Q: What does PBEsol on HSE06 geometries give for the (Zn_{Si} + In_{Si}) complex in Si (charge 0, spin 1/2, about Cs symmetry, nucleus: Si with 3 Si at 2.33 to 2.37 Å and 1 Zn at 2.38 Å, with the most spin, mean of 2 alike) (remark: the cell is far too small for this state; the isotropic part lacks core polarization)?
A: The isotropic ²⁹Si hyperfine coupling a is -24.0 MHz and the axial ²⁹Si hyperfine coupling b (A∥ = a + 2b) is -10.1 MHz.

Q: What does DD-PBE0 on HSE06 geometries give for a vacancy of C next to a vacancy of Si in 3C-SiC (F-43m) (3C polytype, charge 0, spin 1, about C3v symmetry, nucleus: Si with 4 C at 1.88 to 1.89 Å, 4.72 Å from the atom with the most spin, mean of 3 alike) (remark: the isotropic part lacks core polarization)?
A: The isotropic ²⁹Si hyperfine coupling a is 0.81 MHz and the axial ²⁹Si hyperfine coupling b (A∥ = a + 2b) is -0.08 MHz.